Simulation summary

formula, symmetry, case, theory, formation energy [eV/atom]
Ni3Si0.25Fe0.75, Pm-3m, random alloy, DFT-r2SCAN, -0.2
ZrTeS4, C2/m, -, r²SCAN+rVV10, -0.9
MnCN2, R-3m, -, DFT-r2SCAN, -0.3
Cu2NiSiO5, C2/m, -, r²SCAN+U, -1.6